Calculated properties

Q: What does HSE give for Cs₂RuF₂I₄ [I4/mmm, No. 139]?
A: The density is 4.067 g/cm^3, the average distance from each atom to its closest neighbor is 2.722 Å, the unit-cell parameter a is 8.296 Å, the unit-cell edge length c is 10.83 Å and the average distance from I to the nearest atom is 2.720 Å.

Task: estimate the r²SCAN result for Cu₈GaSiGe [Imm2, No. 44].
Answer: density 8.144 g/cm^3, average distance from each atom to its closest neighbor 2.439 Å, unit-cell parameter a 3.868 Å, lattice parameter b 6.248 Å, unit-cell edge length c 11.45 Å and mean interatomic distance between germanium and its 10 nearest neighbouring atoms 2.525 Å

Q: What does r²SCAN give for Ba₄ZrTa₃O₁₂ [R3̄m, No. 166]?
A: The density is 7.717 g/cm^3, the average distance from each atom to its closest neighbor is 2.175 Å, the unit-cell parameter a is 5.982 Å, the unit-cell edge length c is 28.64 Å and the mean interatomic distance between tantalum and its 6 nearest neighbouring atoms is 2.054 Å.

Task: estimate the r²SCAN result for HfRhSi [Pnma, No. 62].
Answer: density 10.96 g/cm^3, average distance from each atom to its closest neighbor 2.542 Å, unit-cell parameter a 6.491 Å, lattice parameter b 3.899 Å, unit-cell edge length c 7.408 Å and mean interatomic distance between hafnium and its 11 nearest neighbouring atoms 2.885 Å